Simulation summary

O on N's site next to Ti on Al's site in wurtzite AlN [P63mc] (charge -1, spin 3/2, about C1 symmetry, nucleus: Al with 1 O at 1.80 Å and 3 N at 1.86 to 1.88 Å, 3.21 Å from the atom with the most spin) was studied in DD-PBE0 on HSE06 geometries, where its ²⁷Al C_Q equals 6.89 MHz and its net spin within the atom's Voronoi cell equals 0.012 electrons.